First-principles data

With r2SCAN+U+V (U and V by linear response), we obtain for Li2CrF6 (P21/c, No. 14) (element: Cr) a largest magnetic moment on any atom calculated with r2SCAN+U+V of 1.64 μ_B.